[r2SCAN] NbWIr6 (space group #123): states at the Fermi level per eV per atom of its element (Nb 4d) = 0.36, states at the Fermi level per eV per atom of its element (W 5d) = 0.45, states at the Fermi level per eV per atom of its element (Ir 5d) = 0.36